DFT results

r²SCAN+U fit to orders run on CoF3 (Ccce) finished: width of the magnon spectrum from mapping the energies of magnetic orders onto a spin model = 80 meV, Curie–Weiss temperature ΘCW from exchange parameters fitted to magnetic orderings = -652 K, magnon speed from a fit to the energies of magnetic configurations = 26.6 km s⁻¹, molecular-field Néel point (fit to ordered spin states) = 606 K